Simulation summary

Sr(BrO3)2 in No. 43 by r2SCAN → magnetic moment 0.00 μB per atom
PtGeS in No. 31 by r2SCAN → magnetic moment 0.00 μB per atom